1. amorphous InGaZnO_x (In/Ga/Zn molar ratio 1/1/2), O atom (of a hydroxyl; neighbours Zn at 1.98 Å (which has 4 O), In at 2.27 Å (5 O), In at 2.31 Å (5 O); H at 0.988 Å; 0.99 Å from the defect) at two interstitial H from a split H2 (charge 0; as one H on metal and a hydroxyl; the metals nearest to either H are Zn at 1.6 Å, Zn at 2.5 Å, In at 2.6 Å, In at 2.6 Å and In at 2.8 Å): r²SCAN (remark: not checked against measurements; a learned potential made the glass; with the core hole its sign may differ) initial-state oxygen 1s core-electron binding energy minus its mean value in the film without defects 0.56 eV, initial-state contribution to the O 1s binding energy shift, referenced to the same atom with no defect present 1.42 eV
2. amorphous InGaZnO_x (In/Ga/Zn molar ratio 1/3/6), O atom (bonded to 1 In, 1 Ga and 2 Zn; 2.81 Å from the defect) at interstitial H (charge -1; as H on metal; nearest metals In at 1.8 Å, Zn at 1.9 Å, Zn at 2.5 Å, Zn at 3.0 Å and Zn at 3.0 Å): r²SCAN (remark: not checked against measurements; a learned potential made the glass; usually not the lowest form at this charge; without the cell's charged background, about 0.2 eV higher per unit of positive charge; with the core hole its sign may differ) initial-state oxygen 1s core-electron binding energy minus its mean value in the film without defects -0.43 eV, initial-state contribution to the O 1s binding energy shift, referenced to the same atom with no defect present -0.34 eV
3. amorphous indium gallium oxide with an atomic In:Ga ratio of 1:5, O atom (bonded to 4 Ga; 2.51 Å from the defect) at an O vacancy with two H 4.2 and 7.2 Å away (charge +2; as one H on metal and a hydroxyl; the missing O was bonded to 3 Ga; the metals nearest to the vacant site are Ga at 1.9 Å, Ga at 2.2 Å, Ga at 2.3 Å, Ga at 3.0 Å and Ga at 3.0 Å): r²SCAN (remark: not checked against measurements; a learned potential made the glass; without the cell's charged background, about 0.2 eV higher per unit of positive charge; with the core hole its sign may differ) initial-state oxygen 1s core-electron binding energy minus its mean value in the film without defects 0.27 eV, initial-state contribution to the O 1s binding energy shift, referenced to the same atom with no defect present 0.33 eV
4. amorphous In-Ga-Zn oxide (In:Ga:Zn = 3:2:1), O atom (bonded to 2 In, 1 Ga and 1 Zn; 3.22 Å from the defect) at an O vacancy (charge +2; the missing O was bonded to 1 In, 2 Ga and 1 Zn; nearest metals Zn at 2.4 Å, Ga at 2.5 Å, In at 2.8 Å, Ga at 2.9 Å and Ga at 3.5 Å): r²SCAN (remark: not checked against measurements; a learned potential made the glass; without the cell's charged background, about 0.2 eV higher per unit of positive charge; with the core hole its sign may differ) initial-state oxygen 1s core-electron binding energy minus its mean value in the film without defects 0.27 eV, initial-state contribution to the O 1s binding energy shift, referenced to the same atom with no defect present 0.35 eV
5. amorphous gallium zinc oxide with an atomic Ga:Zn ratio of 2:1, O atom (bonded to 2 Ga and 2 Zn; 3.71 Å from the defect) at interstitial H (charge +1; as a hydroxyl; nearest metals Zn at 2.3 Å, Ga at 2.4 Å, Zn at 2.5 Å, Ga at 2.7 Å and Ga at 3.2 Å): r²SCAN (remark: not checked against measurements; a learned potential made the glass; includes a lasting rearrangement of the glass; without the cell's charged background, about 0.2 eV higher per unit of positive charge; with the core hole its sign may differ) initial-state oxygen 1s core-electron binding energy minus its mean value in the film without defects 0.65 eV, initial-state contribution to the O 1s binding energy shift, referenced to the same atom with no defect present 0.15 eV